Computed values

| Compound | Case | Functional | Remark | Result |
|---|---|---|---|---|
| H-saturated Si0.5Ge0.5(100)-(2×1) with one H per dimerized surface atom | band of the Si-H stretch of SiH bonded to three Ge (one mode per cell) at the reacting site after the step Si-H* + Hf(NMe2)4 → Si-Hf(NMe2)3* + HNMe2, supercell cross-section 1.2 nm² | r²SCAN+rVV10 | one random arrangement of the alloy; the product may have lower forms | mean length of the stretching bonds 1.497 Å; Cartesian force constant between the bond's two atoms (along the bond) 15.8 eV/Å² |
| clean Si(111)-2×2 with adatoms | band of the symmetric B-H stretch of BH3 bonded to Si (one mode per cell) at the reacting site after the step B2H6(g) → BH3* + BH3(g) (at an adatom and the nearest rest atom (bare Si and bare Si)), 1.5 nm² cell | DFT-PBEsol | the product may have lower forms | mean length of the stretching bonds 1.225 Å |
| amorphous SiO2 with a surface OH density of 4.1 nm⁻² | band of the Si-O stretch of OH bonded to Si (mixed with the motion of the slab's own bonds; symmetric Si-O stretch of OH bonded to Si; the lower in wavenumber of 2 such; one mode per cell) at the reacting site after the step O-H* + SiMe3Cl → O-SiMe3* + HCl, supercell cross-section 1.5 nm² | rev-vdW-DF2 | one small patch, and a learned potential made the glass; the product may have lower forms | mean length of the stretching bonds 1.646 Å |
| bare β-Si3N4(0001) | band of the antisymmetric Si-N stretch of N bonded to Hf and two Si (mixed with the Hf-N stretch of N bonded to Hf and two Si; one mode per cell) at the reacting site after the step Hf(NEtMe)4 → Hf(NEtMe)3* + NEtMe*, 1.5 nm² cell | rev-vdW-DF2 | the product may have lower forms | mean length of the stretching bonds 1.763 Å |
| hydroxylated m-HfO2(-111) (2.3 terminal OH and 2.3 μ-OH per nm²) | band of the O-C stretch of C bonded to Mo and O (the higher in wavenumber of 2 such; one mode per cell) at the reacting site after the step Mo(CO)6 → Mo(CO)5* + CO, supercell cross-section 1.3 nm² | rev-vdW-DF2 | the product may have lower forms | mean length of the stretching bonds 1.172 Å |
| Ge(110) surface with all other sites capped by H | band of the Si-H stretch of SiH bonded to two Cl and Ge (one mode per cell) at the reacting site after the step SiH2Cl2(g) → SiHCl2* + H* (at two bonded surface atoms (bare Ge and bare Ge)), supercell cross-section 1.4 nm² | r²SCAN+rVV10 | the product may have lower forms | mean length of the stretching bonds 1.475 Å; Cartesian force constant between the bond's two atoms (along the bond) 17.5 eV/Å² |
| hydroxylated (0001) surface of α-Al2O3 at a bridging OH coverage of 15.3 nm⁻² | band of the O-H stretch of OH bonded to two Al (the higher in wavenumber of 2 such; 3 modes per cell) at the reacting site before the step O-H* + MoF6 → O-MoF5* + HF, supercell cross-section 1.4 nm² | rev-vdW-DF2 | - | mean length of the stretching bonds 0.968 Å |
| bare AlN(10-10) | band of the symmetric C-H stretch of CH3 bonded to N (2 modes per cell) at the reacting site after the step SiMe3(NMe2) → SiMe3* + NMe2*, supercell cross-section 0.9 nm² | DFT-PBEsol | the product may have lower forms | mean length of the stretching bonds 1.115 Å |